Simulation summary

When a neutral W-on-Nb antisite in NbRuTiW (Pmmm, no. 47) (32-atom cell, from the pure elements) is calculated with PET-OMAD-S (machine-learned potential), the E_f is 0.2 eV.
We ran r2SCAN+D3(BJ) on a neutral Se vacancy (site 2 of 3) in Pt₂S₅Se₃Sn₂ (Pm, no. 6) (24-atom cell, from the pure elements) and found that its E_f is 2.3 eV.
When a neutral Zn vacancy (12-fold site) in Au2Zn2Al (P2/c) (30-atom cell, from the pure elements) is calculated with HSE (remark: doubtful: it includes the strain energy of another functional's geometry), the E_f is 0.9 eV.
When a neutral Sb vacancy in AuSb₂Sn (I4̄2d, no. 122) (32-atom cell, from the pure elements) is calculated with HSE (remark: doubtful: it includes the strain energy of another functional's geometry), the E_f is 1.9 eV.
We ran r2SCAN+SOC on a neutral Pt vacancy in YPtPdIn (P63mc) (32-atom cell, from the pure elements) (remark: doubtful: it includes the strain energy of another functional's geometry) and found that its E_f is 2.1 eV.
When a neutral Ba interstitial in Ba2Pd6AlB (C2/m) (30-atom cell, from the pure elements) is calculated with HSE (remark: doubtful: it includes the strain energy of another functional's geometry), the E_f is 2.8 eV.
When a neutral Al vacancy (site 2 of 2) in Al₄As₇Ga₃ (Imm2, no. 44) (28-atom cell, from the pure elements) is calculated with PET-OMat-S (machine-learned potential), the E_f is 3.6 eV.
When a neutral Sn vacancy (9-fold site) in Sn₄Ti₅ (P6₃/mcm, no. 193) (36-atom cell, Ti-rich) is calculated with optPBE-vdW (remark: doubtful: it includes the strain energy of another functional's geometry), the E_f is 2.5 eV.
We ran SG4 on a neutral C interstitial in PtCu3Zn4 (Pmma) (32-atom cell, from the pure elements) (remark: doubtful: it includes the strain energy of another functional's geometry) and found that its E_f is 2.9 eV.
When neutral N at an interstitial site in Au₁₂MgPd₃ (P4/mmm, no. 123) (32-atom cell, from the pure elements) is calculated with MACE-MPA-0 (machine-learned potential), the E_f is 2.7 eV.
When a neutral Ta vacancy (site 2 of 2) in MgRh₅Ta₄ (P4/mmm, no. 123) (40-atom cell, from the pure elements) is calculated with PET-MAD-S 1.6 (machine-learned potential), the E_f is 1.7 eV.
We ran GGA-PBEsol on a neutral B vacancy in B₃Ca₄LiN₆ (Im3̄m, no. 229) (28-atom cell, from the pure elements) and found that its E_f is 4.6 eV.
When a neutral Se-on-Pb antisite (site 1 of 2) in Pb₆Se₅Te (C2/m, no. 12) (36-atom cell, from the pure elements) is calculated with GGA-PBEsol (remark: doubtful), the E_f is 1.8 eV.
When a neutral vanadium-on-Fe antisite in FeGaV₂ (Ama2, no. 40) (32-atom cell, from the pure elements) is calculated with GGA-PBEsol, the E_f is 0.2 eV.
When a neutral Ru vacancy (site 1 of 3) in Al₄Ru₅Ti (P4/mmm, no. 123) (40-atom cell, from the pure elements) is calculated with r2SCAN+SOC (remark: doubtful: it includes the strain energy of another functional's geometry), the E_f is 1.4 eV.
We ran r²SCAN on a neutral S vacancy (next to 4 Cd) in PbCd5S3Se3 (Cm) (36-atom cell, from the pure elements) and found that its E_f is 3.0 eV.